Computed values

Calculations on one impact of a neutral 25 eV Ar atom on hydroxylated monoclinic HfO2(001), with 7.6 bridging OH per nm², after adding 7.6 HF per nm² (incident along the normal, aimed at a point 0.1 Å from the highest Hf atom, on a line that passes 0.70 Å from F at the top and 1.99 Å from H at the top, slab at 0 K, depths below the host's highest atom, negative above it) with r²SCAN molecular dynamics (remark: the total energy wasn't well conserved; one trajectory, not a mean) yield a ΔE_pot(t = 1.2 fs) of -0.02 eV, a ΔE_pot(t = 7.1 fs) of 0.11 eV, a ΔE_pot(t = 13 fs) of 1.65 eV, a ΔE_pot(t = 20.4 fs) of 7.51 eV, a ΔE_pot(t = 29.8 fs) of 7.46 eV and a ΔE_pot(t = 49.4 fs) of 16.66 eV.

With r²SCAN molecular dynamics, we obtain for one impact of a neutral 50 eV Ar atom on chlorine-terminated silicon (100) in the 2×1 reconstruction (one Cl at each end of every dimer) (incident at 30° from the normal, on a line that passes 1.19 Å from Cl 1.9 Å above the top and 1.03 Å from Si 1.2 Å below the top, slab at 0 K, depths below the host's highest atom, negative above it) (remark: one trajectory, not a mean) a ΔE_pot(t = 0.8 fs) of -0.01 eV, a ΔE_pot(t = 5 fs) of 0.06 eV, a ΔE_pot(t = 9.2 fs) of 0.79 eV, a ΔE_pot(t = 13.5 fs) of 4.49 eV, a ΔE_pot(t = 18 fs) of 11.74 eV and a ΔE_pot(t = 19 fs) of 12.44 eV.

Calculations on one impact of a neutral 25 eV He atom on W(100) without adsorbates (incident along the normal, on a line that passes 0.93 Å from W at the top and 1.44 Å from W 1.5 Å below the top, slab at 0 K, depths below the host's highest atom, negative above it) with r²SCAN molecular dynamics (remark: one trajectory, not a mean) yield a ΔE_pot(t = 415.6 fs) of 14.21 eV.

Calculations on the recoil ejection of F from the surface of initially bare Al(110), then modified (added F: 26.7 per nm²) (kick along the outward normal to the F atom, which has 2 F-Al bonds to the surface and is outermost, 0.90 nm² cell at 0 K, one trajectory after a recoil of 9.202 eV) with r²SCAN molecular dynamics yield a ΔE_pot(t = 5.72 fs) of 1.38 eV, a ΔE_pot(t = 12.21 fs) of 3.51 eV, a ΔE_pot(t = 18.61 fs) of 4.90 eV, a ΔE_pot(t = 27.78 fs) of 6.10 eV, a ΔE_pot(t = 38.74 fs) of 6.84 eV and a ΔE_pot(t = 49.13 fs) of 7.18 eV.

Calculations on the recoil ejection of O from the surface of bare wz-ZnO(10-10) (kick 25° from the outward normal at a random open azimuth to the O atom, which has 3 O-Zn bonds to the surface and is outermost, 1.34 nm² cell at 0 K, one trajectory after a recoil of 7.89 eV) with r²SCAN molecular dynamics yield a ΔE_pot(t = 6.59 fs) of 1.06 eV, a ΔE_pot(t = 12.87 fs) of 2.78 eV, a ΔE_pot(t = 20.38 fs) of 4.34 eV, a ΔE_pot(t = 32.36 fs) of 5.15 eV, a ΔE_pot(t = 46.27 fs) of 5.62 eV and a ΔE_pot(t = 64.04 fs) of 5.97 eV.

With r²SCAN molecular dynamics, we obtain for the recoil ejection of AlF from the surface of AlN(0001), with three F for every four top Al atoms (kick along the outward normal to the group AlF as a whole, which has 3 Al-N bonds to the surface and whose Al lies 1.67 Å below the highest atom, 1.00 nm² cell at 0 K, one trajectory after a recoil of 13.59 eV) a ΔE_pot(t = 99.92 fs) of 10.54 eV and a ΔE_pot(t = 122.37 fs) of 10.19 eV.

Calculations on the recoil ejection of Si(NH3) from the surface of β-Si3N4(0001) with 6.0 NH2 and 6.0 NH per nm², after adding 0.7 HCl per nm² (kick along the outward normal to the group Si(NH3) as a whole, which has 3 Si-N bonds to the surface and whose Si lies 2.70 Å below the highest atom, 1.50 nm² cell at 0 K, one trajectory after a recoil of 33.18 eV) with r²SCAN molecular dynamics yield a ΔE_pot(t = 38.03 fs) of 15.71 eV, a ΔE_pot(t = 45.33 fs) of 17.72 eV, a ΔE_pot(t = 69.95 fs) of 17.71 eV, a ΔE_pot(t = 84.3 fs) of 17.89 eV and a ΔE_pot(t = 97.09 fs) of 17.29 eV.

Calculations on the recoil ejection of Ta from the surface of Ta(100) without adsorbates (kick along the outward normal to the Ta atom, which has 9 Ta-Ta bonds to the surface and is outermost, 0.87 nm² cell at 0 K, one trajectory after a recoil of 9.841 eV) with r²SCAN molecular dynamics yield a ΔE_pot(t = 16.53 fs) of 1.02 eV, a ΔE_pot(t = 35.06 fs) of 2.92 eV, a ΔE_pot(t = 52.64 fs) of 4.41 eV, a ΔE_pot(t = 77.42 fs) of 6.00 eV, a ΔE_pot(t = 107.81 fs) of 7.25 eV and a ΔE_pot(t = 143.53 fs) of 8.09 eV.

With r²SCAN molecular dynamics, we obtain for one impact of a neutral 50 eV Ar atom on pristine TiN(100) (incident along the normal, on a line that passes 1.08 Å from N at the top and 1.12 Å from Ti 0.2 Å below the top, slab at 0 K, depths below the host's highest atom, negative above it) (remark: one trajectory, not a mean) a ΔE_pot(t = 0.8 fs) of -0.03 eV, a ΔE_pot(t = 5 fs) of -0.03 eV, a ΔE_pot(t = 9.2 fs) of 0.18 eV, a ΔE_pot(t = 13.4 fs) of 1.74 eV, a ΔE_pot(t = 17.8 fs) of 9.00 eV and a ΔE_pot(t = 22.9 fs) of 23.13 eV.

Calculations on one impact of a neutral 15 eV Ar atom on free monolayer of h-BN (incident along the normal, on a line that passes 0.71 Å from B at the top and 0.73 Å from N at the top, slab at 0 K, depths below the host's highest atom, negative above it) with r²SCAN molecular dynamics (remark: one trajectory, not a mean) yield a ΔE_pot(t = 95.3 fs) of 7.43 eV, a ΔE_pot(t = 122.4 fs) of 6.04 eV and a ΔE_pot(t = 164.3 fs) of 5.38 eV.

Calculations on one impact of a neutral 15 eV Ar atom on Ru(0001) without adsorbates (incident along the normal, on a line that passes 0.77 Å from Ru at the top and 1.30 Å from Ru 2.0 Å below the top, slab at 0 K, depths below the host's highest atom, negative above it) with r²SCAN molecular dynamics (remark: one trajectory, not a mean) yield a ΔE_pot(t = 1.3 fs) of -0.03 eV, a ΔE_pot(t = 8.9 fs) of -0.02 eV, a ΔE_pot(t = 16.6 fs) of 0.15 eV, a ΔE_pot(t = 24.3 fs) of 1.25 eV, a ΔE_pot(t = 35.2 fs) of 10.05 eV and a ΔE_pot(t = 52.2 fs) of 5.39 eV.

With r²SCAN molecular dynamics, we obtain for the recoil ejection of Cl from the surface of initially clean Cu(100) with 7.9 Cl atoms added per nm² (kick along the outward normal to the Cl atom, which has 4 Cl-Cu bonds to the surface and is outermost, 1.01 nm² cell at 0 K, one trajectory after a recoil of 3.582 eV) a ΔE_pot(t = 13.54 fs) of 0.57 eV, a ΔE_pot(t = 25.32 fs) of 1.25 eV, a ΔE_pot(t = 42.02 fs) of 1.92 eV, a ΔE_pot(t = 62.39 fs) of 2.39 eV, a ΔE_pot(t = 82.54 fs) of 2.66 eV and a ΔE_pot(t = 109.22 fs) of 2.79 eV.